DFT results

MACE-MPA-0 (machine-learned potential) run on Al3 Co1 Hf2 (Cmmm) finished: Hill shear modulus = 62.58 GPa, polycrystalline Young's modulus (Hill) = 160.9 GPa, Poisson's ratio (Hill) = 0.286, polycrystalline longitudinal sound velocity = 5.025 km/s, speed of sound (shear waves, polycrystal) = 2.752 km/s, θD^el = 357.8 K
r²SCAN run on Mg2 Pb1 Sn2 Te5 (I4mm), +3% uniaxial strain along [110] finished: mean atomic volume = 31.5 Å3/atom